ordered GeSn₀.₅Si₀.₅C₃ (space group Cm, monoclinic); LDA; density of states within about 0.4 eV of the Fermi level 0.197 states/eV per atom
Ag1 Sb4 Sn5 (space group Fmmm, orthorhombic), In at the Sn position (In_Sn) (next to 1 Ag and 5 Sb), substituted fraction x = 1/15; BEEF-vdW; density of states within about 0.4 eV of the Fermi level 0.487 states/eV per atom
Co4 In1 Se8 (space group F4̄3m, cubic), Sn at the In position (Sn_In), substituted fraction x = 1/4; optB88-vdW; density of states within about 0.4 eV of the Fermi level 0.646 states/eV per atom
Ta2CrFe3 (space group R-3m); PBEsol; density of states within about 0.4 eV of the Fermi level 1.283 states/eV per atom; spin polarisation near the Fermi level -10.74 %; largest spin moment on one atom 0.563 μB
Ta8NiB6 (space group Amm2), middle pair; PBEsol; density of states within about 0.4 eV of the Fermi level 0.499 states/eV per atom; interaction energy of the pair (negative for attraction) -0.659 eV
Hf2Ti2Al3 (space group Cmmm); r2SCAN+SOC; density of states within about 0.4 eV of the Fermi level 0.547 states/eV per atom
Sn4Sb3Te (space group Cmmm); r2SCAN; density of states within about 0.4 eV of the Fermi level 0.453 states/eV per atom
N3 Ti4 (space group Cmmm, orthorhombic), Mo at the Ti position (Mo_Ti) (5-fold site), substituted fraction x = 1/16; HSE06; density of states within about 0.4 eV of the Fermi level 0.356 states/eV per atom
Sc3C2Sb (space group P63/mmc); r2SCAN; density of states within about 0.4 eV of the Fermi level 0.535 states/eV per atom
ZrAgZnSn (space group Pmmm), Hf substituting for Zr, 1 in 8; r2SCAN; density of states within about 0.4 eV of the Fermi level 0.334 states/eV per atom
Pd3 Pt4 Sb1 (space group C2/m, monoclinic); MS-B86bl; density of states within about 0.4 eV of the Fermi level 0.996 states/eV per atom
L12-ordered CrPt₃, Pd at the Pt position (Pd_Pt), substituted fraction x = 1/24; PBEsol; density of states within about 0.4 eV of the Fermi level 1.074 states/eV per atom; spin polarisation near the Fermi level 61.39 %; net spin moment of the cell 20.75 μB; largest spin moment on one atom 2.695 μB